Calculated properties

rev-vdW-DF2//r2SCAN+rVV10 predicts that the reaction O-Fe(iPr-amd)* + NH3 → O-Fe(NH2)* + HiPr-amd (co-reactant's ligand exchange; following O-H* + Fe(iPr-amd)2 → O-Fe(iPr-amd)* + HiPr-amd; the grafted Fe is bonded to one O and one OH of the surface; iPr-amd = N,N'-diisopropylacetamidinato) on α-cristobalite SiO2(101) with single silanols (one OH per surface Si) at 4.9 per nm² (lateral cell area of 1.63 nm²) (remark: not checked against measurements) has an energy of adsorption before reaction, with negative values for bound states of -0.83 eV, a reaction energy ΔE, separated reactants → separated products of 0.95 eV, an E(separated products, best site found) − E(separated reactants) of 0.69 eV, a reaction energy from separated reactants to adsorbed products, before desorption of -0.33 eV and an energy needed to release the adsorbed product into the gas phase of 1.28 eV.
RPBE predicts that Cl diffusion in Mo (bulk) (remark: the same calculation in r2SCAN missed its lab check) has a relative energy of the Cl interstitial or interstitialcy, referenced to the most stable Cl state there of 2.92 eV.
r2SCAN+rVV10//rev-vdW-DF2 predicts that the reaction MoO2Br2* → MoOBr2* + O* on Si-terminated tetragonal MoSi2(112) precovered with 19.4 Mo per nm² (1.24 nm² cell) (remark: the same calculation in rev-vdW-DF2 missed its lab check on clean surfaces' barriers; the barrier may be far too high, as the path may not begin at the reactant's lowest pose; the clean surface's value is doubtful) has a ΔETS relative to the clean surface (gas-phase reference for both) of -3.85 eV.
r2SCAN+rVV10 gives the etch step (*N)2(*NH)SiF + HF(g) + HF(g) → (*N)2SiF2···*NH2 + HF(g) (HF adding across the Si-N back bond (to *NH), with a second HF as the proton's relay) on a-Si3N4 (4.3 F nm⁻², 4.3 NH nm⁻²) (reactive Si (initial bond lengths to F, N, N, N of 1.59, 1.69, 1.80, 1.84 Å), 1.16 nm² supercell) (remark: one patch of a glass that a learned potential made; one site of one small amorphous model; the surface is metastable, as it has a lower form) a zero-point correction ΔE_ZPE to the adsorption energy of the co-adsorbed reactant pair of 0.16 eV.
PBEsol on HSE06 geometries gives magnesium substituting for aluminum next to magnesium substituting for aluminum (MgAl–MgAl) in wurtzite aluminum nitride in P63mc, #186 (charge 0, spin 1, about Cs symmetry, nucleus: Mg with 4 N at 1.97 to 2.29 Å, part of the defect, 2.02 Å from the atom with the most spin) a ²⁵Mg nuclear quadrupole coupling constant of 17.0 MHz and a spin density integrated over the atom's Voronoi cell of 0.029 electrons.
DD-r2SCAN predicts that Sn on Hf's site next to interstitial Li in monoclinic HfO2 in P21/c (net spin 0 μB at charge +1 and 1 μB at charge 0) (remark: one charge is never the lowest (negative U)) has a ΔQ (+1/0) of 2.46 amu^½ Å and a ΔR_max between charge states +1 and 0 of 0.28 Å.
PBEsol on rescaled r2SCAN geometries gives an interstitial oxygen atom (O_i) in vanadium disilicide in P6222, #180 (preferred site, O chemical potential from O2(g)) (remark: not checked against measurements) an energy of solution ΔE_sol (ZPE not included) of 0.11 eV and an energy of solution corrected for zero-point vibrations using r2SCAN frequencies of 0.17 eV.
RPBE//r2SCAN+rVV10 gives the reaction SiH3Cl(g) → SiH3* + Cl* (dissociative adsorption; SiH3 goes to the Ge rest atom and Cl to the Ge adatom) at an adatom and the nearest rest atom (bare Ge and bare Ge) on 2×2 adatom structure of clean Ge(111) (lateral cell area of 1.66 nm²) (remark: not checked against measurements) an energy of adsorption before reaction, with negative values for bound states of 0.19 eV and a product energy referenced to the separated reactants of -0.39 eV.
PBEsol ΔSCF on HSE06 geometries predicts that an O atom (bonded to 3 Hf at 2.00 to 2.28 Å; 2.4 Å from the defect's centre; 4.5 Å into the amorphous HfO2 from the interface) at an O vacancy (charge +2; 3.7 Å into the amorphous HfO2 from the interface) in a stack of a-HfO2/a-InGaZnO4 stack (remark: atoms' shifts narrowly missed their lab check; one small model of the interface; includes a wider rearrangement of the stack) has a defect-induced shift in the O 1s binding energy of the same atom of 0.61 eV, an initial-state term of ΔEB(O 1s) relative to the same atom in the defect-free model of 0.55 eV and a final-state (screening) contribution to the O 1s binding energy shift relative to the same atom in the defect-free structure of 0.06 eV.
rev-vdW-DF2 gives the band of the symmetric Mo-F stretch of F bonded to Ir and Mo (mixed with the Ir-Mo stretch of Mo bonded to five F and Ir; skeletal bend at Mo bonded to five F and Ir; the lower in wavenumber of 2 such; one mode per cell) at the reacting site after the step MoF6 → MoF5* + F* on adsorbate-free Ir(111) (A_cell = 1.0 nm²) (remark: not checked against measurements; the product may have lower forms) an infrared band strength per cell for out-of-plane polarisation of 9.7 km/mol.
PBE0-D3(BJ)/SMD//B3LYP-D4 with no outer waters and a literature proton hydration energy predicts that the aqueous half-reaction [As(C2O4)(OH)4]⁻ + 2 e⁻ ⇌ [AsO2(C2O4)]³⁻ + 2 H2O (ligand, in any protonation state: oxalate) (remark: the same calculation in ωB97M-V/SMD missed its lab check; the method's mean absolute error on like measurements is 0.38 V) has a standard electrode potential relative to the standard hydrogen electrode (SHE) of -0.49 V.
rev-vdW-DF2 on r2SCAN+rVV10 geometries gives the reaction Ga-O + NH3 → Ga-NH2 + H-O of one molecule with one Ga-O bond in amorphous Ga2O3 (at one 1.78 Å bond picked for a low transition state, with the attacked Ga bonded to 4 O, and the leaving O to 2 Ga at an angle of 140° to the bond) (remark: the same calculation in r2SCAN+rVV10 missed its lab check on reaction energies; a learned potential made the glass; other bonds change too; the search is unsure in glasses with a metal; the attacked bond doesn't fully break) a product-state energy with the free molecule plus empty glass as the zero of energy (negative = more stable) of -0.39 eV.
r²SCAN gives a Ga atom (bonded to 4 O; 3.21 Å from the defect) at an O vacancy holding one H (charge +1; as H on metal; the missing O was bonded to 3 Ga; nearest metals Ga at 1.6 Å, Ga at 1.9 Å, Ga at 3.0 Å, Ga at 3.2 Å and Ga at 3.6 Å) in a-GaZnO (Ga:Zn = 5:1) (remark: such values missed their lab check; a learned potential made the glass; includes a lasting rearrangement of the glass) a ⁷¹Ga quadrupolar coupling constant C_Q of 12.6 MHz and an asymmetry parameter η of the electric field gradient tensor of 0.58.
r²SCAN predicts that F_i at the undissociated 60° dislocation core in silicon in Fd-3m, #227 (Burgers vector 1/2⟨110⟩, line along ⟨110⟩, glide plane (111), core structure: glide set, with a 5/7 ring and its core atoms paired along the line, one defect per 15.4 Å of line) has a d_min(F–X) in bulk, X = any neighboring atom, charge state +1 of 1.75 Å and a net charge on the fluorine atom from Löwdin population analysis, for the bulk defect with total charge +1 of -0.41 e.
rev-vdW-DF2//r2SCAN+rVV10 predicts that the reaction Cu(py)* + Br* → Cu vacancy + CuBr(py)(g) (py = pyridine) at a top Cu atom (originally bonded to 3 Br) on (110) facet of CuBr (A = 1.78 nm² per surface cell) (remark: not checked against measurements; the whole slab distorted, so it may not be the real surface) has an energy required for desorption of the etch product of 1.47 eV.
GGA-PBEsol predicts that Zr-doped Σ7 (0001) twist grain boundary in hcp Ru (solute coverage of one atom per 1.33 nm²) (remark: the same calculation in r2SCAN missed its lab check) has an energy change on moving the solute from a substitutional site in bulk Ru to the most stable segregation site of -0.64 eV.
r2SCAN-D4/SMD//B3LYP-D4 gives Si–O bond cleavage in Si(OSiH3)(OH)2-OSiH3 (a cluster model of SiO2) by F⁻ in aqueous solution (1 extra explicit H2O, 1 M etchant, associative mechanism) (remark: this method missed its lab check; with so few waters the barrier may be far off) a Gibbs free energy barrier at 25 °C (largest rise from the reactants or any preceding minimum) of 46.4 kJ/mol and a log10 of the pseudo-first-order Eyring rate constant per bond in s⁻¹ at 25 °C and 1 mol/L etchant of 4.7.
G0W0@ωB97X-D3(BJ)//ωB97X-D3(BJ) gives gaseous Si(SiH3)Cl2 (name: dichloro(silyl)silicon) (remark: not checked against measurements) an electron binding energy of occupied level 7, numbered downward from the highest with degenerate levels taken together of 13.1 eV, an electron binding energy of occupied level 8, numbered downward from the highest with degenerate levels taken together of 13.2 eV, an electron binding energy of occupied level 9, numbered downward from the highest with degenerate levels taken together of 13.4 eV, an electron binding energy of occupied level 10, numbered downward from the highest with degenerate levels taken together of 14.3 eV, an electron binding energy of occupied level 11, numbered downward from the highest with degenerate levels taken together of 16.5 eV and an electron binding energy of occupied level 12, numbered downward from the highest with degenerate levels taken together of 16.9 eV.
DD-PBE0 on HSE06 geometries gives calcium substituting for tin (CaSn) in rutile tin dioxide in P42/mnm, #136 (charge -1, spin 1/2, about Cs symmetry, nucleus: O with 3 Sn at 2.07 to 2.10 Å, 2.84 Å from the atom with the most spin, mean of 2 alike) an a_iso(¹⁷O) of -2.47 MHz, a ¹⁷O anisotropic HFCC A_aniso (A∥ = A_iso + 2A_aniso) of -4.21 MHz, an electric quadrupole interaction constant eQV_zz/h of O-17 of 6.34 MHz and a spin density integrated over the atom's Voronoi cell of 0.021 electrons.
ωB97M-V//r2SCAN+rVV10 predicts that the reaction Ti(CF3COO)3* + CF3COOH(g) → Ti(CF3COO)4* + H* (on O) at a top Ti atom (originally bonded to 5 O) on anatase TiO2(101) without adsorbates (A = 1.55 nm² per surface cell) (remark: not checked against measurements; a state may be metastable; the last uptake includes an O atom's return to its site) has a reaction energy for uptake of the ligand of -1.57 eV.
r2SCAN+rVV10//rev-vdW-DF2 predicts that the reaction Rh(cod)(Cp)* + O* → Rh(cod)* + cyclo[CH(O)CHCHCHCH]* on Rh(211) (cod: 1,5-cyclooctadiene) (remark: the same calculation in rev-vdW-DF2 missed its lab check; an adsorbate's ring lies on the surface, and has nearly left its metal; only an estimate, as no saddle converged; the slab's lower magnetic state isn't used) has an activation barrier from reactants adsorbed at infinite separation of 1.22 eV.
r2SCAN+rVV10 predicts that wurtzite ZnO with 16.7% Li and 16.7% In on the cation sublattice (zero pressure, single Zn32Li8In8O48 SQS realization, uniform (no nucleation or domain walls) switching through the layered hexagonal structure) has an average anion displacement during polarization switching, measured against the cations of 1.133 Å and an effective anion charge averaged over the switching path of -2.00 e.
r2SCAN+rVV10 with HSE06 band edges + a hydrogenic model with r2SCAN's band mass gives cadmium substituting for antimony (CdSb) in BiSbTe3 in P2/m, #10 (ordered alloy) (remark: an unsure finite-size correction; spin-orbit coupling matters here, and is left out; this method missed its lab check) an acceptor level (0/1-) above Ev of 0.00 eV and an acceptor level (0/1-) below Ec of 0.60 eV.
r2SCAN ΔSCF on r2SCAN+rVV10 geometries predicts that a C atom (bonded to H, 2 C and Mg; one of 2 alike) of intact adsorbed Mg(EtCp)2 on hydroxyl-terminated α-Al2O3(0001) at a bridging OH coverage of 15.3 nm⁻² (coverage = 0.73/nm2) (remark: its lab check passed, but had no case like this; partly dissociated, with a bond stretched by over 18%) has a C 1s binding energy (referenced to the vacuum level of the adsorbate-free surface, calibrated to one measured line) of 286.46 eV.